DFT results

Formula; Theory; Remark; Static relative permittivity
amorphous Sn47In27Ga26 oxide; r2SCAN; a learned potential made the glass; 14.1
a-ZnO–SnO2–GeO2 (52 mol% ZnO, 32 mol% SnO2, 16 mol% GeO2); r2SCAN; a learned potential made the glass; 13.2
a-ZnO–SiO2–Ga2O3 (56.2 mol% ZnO, 31.5 mol% SiO2, 12.4 mol% Ga2O3); r2SCAN; a learned potential made the glass; 9.17
a-Al2O3–HfO2–SiO2 (20.5 mol% Al2O3, 39.8 mol% HfO2, 39.8 mol% SiO2); r2SCAN; a learned potential made the glass; 9.60